r2SCAN+U predicts that LiAgCoF6 in C2/c has a distance to the convex hull of 18 meV per atom and a mass per unit volume of 4.47 g/cm3.